Task: estimate the r2SCAN result for non-crystalline Ta₀.₉Ti₀.₁Ox (remark: a learned potential made the glass).
Answer: DC dielectric constant 19.635

Task: estimate the r2SCAN result for amorphous As28Ge17Se55 (remark: a learned potential made the glass).
Answer: DC dielectric constant 10.280

Task: estimate the r2SCAN result for non-crystalline Zn₀.₅₃Si₀.₂Sn₀.₁₉Ga₀.₀₈Ox (remark: a learned potential made the glass).
Answer: DC dielectric constant 11.424

Q: What does r2SCAN give for amorphous Al37Sn36Zn27 oxide (remark: a learned potential made the glass)?
A: The DC dielectric constant is 11.751.

Task: estimate the r2SCAN result for non-crystalline Ta₀.₆₇Zr₀.₃₃Ox (remark: a learned potential made the glass).
Answer: DC dielectric constant 20.684

Q: What does r2SCAN give for non-crystalline Al₀.₅₁La₀.₃₃Ta₀.₁₆Ox (remark: a learned potential made the glass)?
A: The DC dielectric constant is 15.116.

Task: estimate the r2SCAN result for non-crystalline ZrSiOx (Zr:Si = 83:17) (remark: a learned potential made the glass).
Answer: DC dielectric constant 19.814

Q: What does r2SCAN give for amorphous As8Ge8Sb5Se79 (remark: a learned potential made the glass)?
A: The DC dielectric constant is 9.662.

Task: estimate the r2SCAN result for non-crystalline TiGeSiOx (Ti:Ge:Si = 85:10:5) (remark: a learned potential made the glass).
Answer: DC dielectric constant 24.049

Task: estimate the r2SCAN result for non-crystalline Si₀.₅₇Mg₀.₃₇Ge₀.₀₆Ox (remark: a learned potential made the glass).
Answer: DC dielectric constant 6.422

Task: estimate the r2SCAN result for non-crystalline zirconium-oxygen (33.3 at.% Zr and 66.7 at.% O) (remark: a learned potential made the glass).
Answer: total (electronic + ionic) dielectric constant 21.55 and electronic dielectric constant ε∞ 4.72

Task: estimate the r2SCAN result for non-crystalline Hf₀.₅₂Nb₀.₃₁Ta₀.₁₇Ox (remark: a learned potential made the glass).
Answer: DC dielectric constant 17.980

Task: estimate the r2SCAN result for amorphous Al55Si45 oxynitride with 6% N (remark: a learned potential made the glass).
Answer: DC dielectric constant 6.072

Q: What does r2SCAN give for non-crystalline Si₀.₆₂Al₀.₃₁B₀.₀₇Ox (remark: a learned potential made the glass)?
A: The DC dielectric constant is 4.316.

Q: What does r2SCAN give for non-crystalline Se₀.₉₄Sn₀.₀₆ (remark: a learned potential made the glass)?
A: The DC dielectric constant is 8.480.

Q: What does r2SCAN give for non-crystalline In₀.₇₆Ga₀.₁₁Si₀.₀₇Zn₀.₀₆Ox (remark: a learned potential made the glass)?
A: The DC dielectric constant is 14.582.

Task: estimate the r2SCAN result for non-crystalline AlYOx (Al:Y = 78:22) (remark: a learned potential made the glass).
Answer: DC dielectric constant 9.499

Task: estimate the r2SCAN result for non-crystalline Si₀.₆₄N₀.₂₁H₀.₀₈O₀.₀₇ (2.140 g/cc) (remark: a learned potential made the glass).
Answer: DC dielectric constant 12.683

Q: What does r2SCAN give for non-crystalline Zn₀.₅₂Ga₀.₂₈Sn₀.₁₁Al₀.₀₉Ox (remark: a learned potential made the glass)?
A: The DC dielectric constant is 12.033.

Task: estimate the r2SCAN result for non-crystalline silicon-nitrogen (45 at.% Si and 55 at.% N, 2.443 g/cc) (remark: a learned potential made the glass).
Answer: DC dielectric constant 7.375

Task: estimate the r2SCAN result for non-crystalline Hf₀.₅₃Zr₀.₂₇Ti₀.₁₅Al₀.₀₅Ox (remark: a learned potential made the glass).
Answer: DC dielectric constant 21.957

Q: What does r2SCAN give for non-crystalline Hf₀.₄₂Y₀.₂₆Zr₀.₁₉Sc₀.₁₃Ox (remark: a learned potential made the glass)?
A: The DC dielectric constant is 21.474.

Q: What does r2SCAN give for amorphous Si69Al25La6 oxynitride with 55% N (remark: a learned potential made the glass)?
A: The DC dielectric constant is 9.397.

Task: estimate the r2SCAN result for non-crystalline Si₀.₆₆Al₀.₁₂P₀.₁₂Y₀.₁Ox (remark: a learned potential made the glass).
Answer: DC dielectric constant 5.233